Computed values

According to HSE06 on r2SCAN geometries, an O atom (bonded to 2 In and 1 Ga; 2.75 Å from the defect) at interstitial H (charge -1; as H on metal; nearest metals In at 1.8 Å, Ga at 2.7 Å, Zn at 2.9 Å, Ga at 2.9 Å and In at 2.9 Å) in amorphous InGaZnO4 (cooled at 3 K/ps) (remark: such values missed their lab check; a learned potential made the glass; usually not the lowest form at this charge; includes a lasting rearrangement of the glass) has a ¹⁷O quadrupole coupling C_Q (eQV_zz/h) of 4.86 MHz.
According to HSE06 on r2SCAN geometries, a Ga atom (bonded to 4 O; 3.52 Å from the defect) at an O vacancy holding two H (charge +2; as one H on metal and a hydroxyl; the missing O was bonded to 1 In and 2 Ga; nearest metals Ga at 2.0 Å, In at 2.0 Å, Ga at 2.5 Å, Zn at 3.5 Å and Ga at 3.5 Å) in amorphous In-Ga-Zn-O (In:Ga:Zn = 2:3:1) (remark: such values missed their lab check; a learned potential made the glass) has a nuclear quadrupole coupling constant C_Q of ⁷¹Ga of 10.1 MHz.